Simulation summary

Mn₂CaBaO₆ (space group P-6m2)
functional: PET-OMat-S (machine-learned potential)
lowest optical phonon at the zone centre (negative if imaginary): -137.1 cm⁻¹

TiO2 (space group P42/nmc)
functional: vdW-DF-cx
lowest optical phonon at the zone centre (negative if imaginary): -103.2 cm⁻¹